At the GGA-PBEsol level, Ga2AlAs3 in Imm2 (-0.8% biaxial strain in the (001) plane) shows a maximum first-shell bond length around aluminum of 2.454 angstrom and an out-of-plane strain normal to (001) of 0.755 %.
According to rev-vdW-DF2, Ga3AlB2N6 in Amm2 (P = 2 GPa) has a maximum first-shell bond length around aluminum of 1.789 angstrom and a change in cell volume of -5.637 %.